orthorhombic CsRbC2O2 (No. 63) by MACE-MPA-0 (machine-learned potential) -> mean atomic volume 21.0 Å^3/atom
orthorhombic Ba6Mg2In (No. 69) by r2SCAN meta-GGA -> mean atomic volume 49.5 Å^3/atom
rhombohedral SrCa2MgAu4 (No. 166) by r2SCAN meta-GGA -> mean atomic volume 23.6 Å^3/atom
triclinic Ag2AlGaSTe3 (No. 1) by r2SCAN meta-GGA -> mean atomic volume 28.1 Å^3/atom
SrGaP2O8 (C2/m) by DFT (PBEsol) -> mean atomic volume 12.7 Å^3/atom
orthorhombic In4GaN5 (No. 44) by PET-OMAD-S+D3(BJ) (machine-learned potential) -> mean atomic volume 14.3 Å^3/atom
orthorhombic TaVFe (No. 74) by HISS (remark: doubtful: it relaxed to a cell whose proportions differ from the given one's by over 8%) -> mean atomic volume 13.4 Å^3/atom
Cu4In2SnBi (Pmm2) by DFT (PBEsol) -> mean atomic volume 18.7 Å^3/atom
rhombohedral Pt3TeSe5 (No. 146) by r2SCAN+D3(BJ) -> mean atomic volume 21.5 Å^3/atom
MgPb3S2SeTe (I4mm) by PET-OMat-S (machine-learned potential) -> mean atomic volume 28.7 Å^3/atom
rhombohedral RhCu5 (No. 155) by MACE-MPA-0 (machine-learned potential) -> mean atomic volume 12.5 Å^3/atom
monoclinic Y2Fe2In (No. 10) by HSE06 hybrid DFT -> mean atomic volume 20.6 Å^3/atom